First-principles data

Task: estimate the r²SCAN result for cubic Ru (space group Fm-3m) (stretched along [100] with all other stress components relaxed to a constant 8 GPa hydrostatic pressure, stress and strain in excess of their hydrostatic values) (remark: past the first instability in r2SCAN).
Answer: length of the most stretched Ru–Ru bond at 10% tensile strain 2.758 Å, length of the most stretched Ru–Ru bond at 12.5% tensile strain 2.787 Å, length of the most stretched Ru–Ru bond at 15% tensile strain 2.818 Å, length of the most stretched Ru–Ru bond at 17.5% tensile strain 2.848 Å, length of the most stretched Ru–Ru bond at 20% tensile strain 2.879 Å and length of the most stretched Ru–Ru bond at 22.5% tensile strain 2.910 Å